Simulation summary

Formula  Space group  Method  Reflectance at a wavelength of 450 nm [%]  Reflectance at a wavelength of 550 nm [%]  Reflectance at a wavelength of 633 nm [%]  Reflectance at a wavelength of 650 nm [%]
La4Ni3Rh  #25  r2SCAN meta-GGA  54  58  58  57
Ca2RhSn8  P4/mmm  r2SCAN meta-GGA  66  73  73  73
Ca2RhGa  #11  r2SCAN meta-GGA  51  51  50  52
ScWB3  #63  r2SCAN meta-GGA  47  54  52  53
RhPtZnGa  #216  r2SCAN meta-GGA  36  46  51  51
HfTiAuIn  #99  r2SCAN meta-GGA  44  48  50  51
HfZr5Zn6  Cmmm  r2SCAN meta-GGA  53  58  56  55
Sr2Pd4AlGe3  #115  r2SCAN meta-GGA  52  67  70  69